Calculated properties

compound  symmetry  theory  theoretical min. direct gap [eV]
Sr₃Sb₂O₂Te₄  C2/m  HSE06  1.78
K₃BP₂  C2/c  r2SCAN+rVV10  2.15